According to r2SCAN, vacancy-assisted calcium migration in MoN (Pnma) (on Mo's site, paired with a vacancy of Mo, axes b < c < a) (remark: a structure wasn't relaxed in its final electronic state) has a calcium Bader net charge in the minimum-energy state of 1.37 e, a m_Ca, lowest-energy state of 0 μB, a relaxation volume in the lowest-energy state of 1.2 Å³, a d_min(Ca-N) in the lowest-energy configuration of 2.23 Å and a d_min(Ca-Mo) in the lowest-energy configuration of 2.83 Å.
According to r2SCAN, a pair made of carbon at the nitrogen position and calcium at the aluminum position in wurtzite AlN (charge 0, atom: Ca with 4 N at 2.20 to 2.89 Å and 1 C at 2.22 Å, part of the defect) has a ground-state q_Bader(Ca) of 1.38 e.
At the r2SCAN level, calcium at the gold position in AuAl2 (Fm-3m) shows a Ca Bader charge of 1.32 e, an atomic magnetic moment of calcium of 0 μB, a trace of the relaxation volume tensor of 8.9 Å³, a closest Ca-Al contact of 2.91 Å and a closest Ca-Au contact of 3.01 Å.